Crystal  Case  Theory  Remark  Defect level (+2/+1) above EV of 4H-SiC [eV]
C dangling bond (backed by three Si, a C adatom over a second-layer C) with added H near the interface of nitrided SiO2 on the polar faces of 4H-SiC  0.4 Å from interface 1 on the nitrided amorphous SiO₂ side, Si face (0001) of 4H-SiC  TASK  one site in one model; one charge is only metastable; a lower structure may be missing; the defect moves or rebonds away from this site; a nearby site is lower; a lower state of another sort isn't counted; the same calculation in HSE06 missed its lab check  -0.76